First-principles data

In2AlBN4 in Pm by PET-MAD-S 1.6 (machine-learned potential) => volume 11.4 Å³/atom
GaFeMn6O2 in Fm-3m, #225, on the lattice of Mn6FeGaN2 by PBEsol => magnetic moment 0.10 μB/atom
SnHg3S4 in P-43m, -1% biaxial strain in the (001) plane by r2SCAN => energy relative to the unstrained cell 0.519 meV/atom, mean in-plane stress, positive in tension -0.300 GPa
VHf2S2Se4 in Cm, #8, +2% biaxial strain in the (001) plane, other dimensions held by r²SCAN+D3(BJ) => magnetic moment 0.12 μB/atom